First-principles data

According to r²SCAN+rVV10, the (110) face of Ni2CoV3 in No. 123 (5.3 Å slab) has a surface energy γ of 3.21 J m⁻².
At the r²SCAN+SOC level, Ga4BP5 in R3m (remark: doubtful: it includes the strain energy of another functional's geometry) shows a formation enthalpy of -0.36 eV atom⁻¹.
According to N12-SX, the (001) surface of Li2TeS3 in P21/c (7.7 Å film) (remark: doubtful: it includes the strain energy of another functional's geometry) has a surface energy γ of 0.15 J m⁻².
At the DFT (PBEsol) level, the (100) face of CrV8 in No. 139 (17.7 Å slab) shows a work function Φ of 3.90 eV.